formula	case	functional	remark	result
bare Si(100), with buckled dimers (p(2×2))	reacted octafluorocyclobutane (split into C4F6 (with no bond to the surface) and 2 × F (on Si)), coverage 0.85 per nm²	r2SCAN on r2SCAN+rVV10 geometries	other products may be lower	adsorbate-induced vacuum level shift relative to the adsorbate-free surface 0.08 eV
the reaction Ru(C6H6)(chd)* → Ru(cyclo[CCHCHCHCHCH])(chd)* + H* on Ru(0001) precovered with 2.5 CN per nm²	1.59 nm² cell, chd: 1,3-cyclohexadiene	optB88-vdW//rev-vdW-DF2	the same calculation in rev-vdW-DF2 missed its lab check on clean surfaces' barriers	reaction barrier measured from the adsorbed reactant 0.76 eV; activation barrier for the back reaction starting from separately adsorbed products 3.49 eV